{"formula": "ordered W0.5Mo0.5O3", "sg": "Pm", "case": "two-dimensional structure, 1 layer", "xc": "vdW-DF", "remark": "doubtful", "EA [eV]": 6.97}
{"formula": "AlInZnO4", "sg": "R3m", "case": "(11-20) surface, 4.9 Å film", "xc": "HSE06", "EA [eV]": 3.93}
{"formula": "cristobalite-like BAsO4", "case": "(100) surface, 6.9 Å film", "xc": "PBE", "EA [eV]": 3.69}
{"formula": "HfO2", "case": "(100) film, about 9 Å thick, with Sn for the outermost Hf", "xc": "HSE06", "EA [eV]": 4.48}
{"formula": "TlAgTe", "sg": "Pnma", "case": "(010) surface, 7.3 Å film", "xc": "PBEsol", "EA [eV]": 4.00}
{"formula": "Sc2OSSe", "sg": "P6_3mc", "case": "(11-20) surface, 7.1 Å film", "xc": "LDA", "EA [eV]": 3.55}
{"formula": "SnSSe", "sg": "Cm", "case": "two-dimensional structure, 1 layer", "xc": "HSE06", "remark": "doubtful", "EA [eV]": 4.99}
{"formula": "InGa4As4Sb", "sg": "R3m", "case": "(11-20) surface, 6.2 Å film", "xc": "PBE+D3(BJ)", "EA [eV]": 4.54}
{"formula": "CdPb3S4", "sg": "R-3m", "case": "(11-20) surface, 4.1 Å film", "xc": "PBE", "EA [eV]": 2.91}
{"formula": "h-MgO", "case": "(11-20) surface, 3.5 Å film", "xc": "HSE06@PBE", "EA [eV]": 2.26, "experimental value": "MgO (Fm-3m): electron affinity 1 eV"}
{"formula": "zircon-type HfSiO4", "case": "(110) surface, 4.6 Å film", "xc": "LDA", "EA [eV]": 4.21}
{"formula": "Bi4Sb2Te9", "case": "sheet", "xc": "LAK", "EA [eV]": 3.99}